Calculated properties

At the PBEsol on HSE06 geometries level, aluminum-site lanthanum in sapphire (Al2O3) (charge +2, spin 1, about C1 symmetry, nucleus: Al with 6 O at 1.78 to 2.07 Å, 2.0 Å from the atom with the most spin, mean of 2 alike) (remark: the isotropic part lacks core polarization) shows an isotropic hyperfine parameter a for ²⁷Al of -5.65 MHz and a ²⁷Al anisotropic hyperfine constant b (A∥ = a + 2b) of -0.29 MHz. At the HSE06 level, nitrogen-site oxygen paired with a missing aluminum atom in wurtzite AlN (charge -1, spin 1/2, about C1 symmetry, nucleus: Al with 4 N at 1.86 to 1.89 Å, 1.86 Å from the atom with the most spin) (remark: the isotropic part lacks core polarization) shows an isotropic hyperfine parameter a for ²⁷Al of -29.4 MHz and a ²⁷Al anisotropic hyperfine constant b (A∥ = a + 2b) of 1.42 MHz.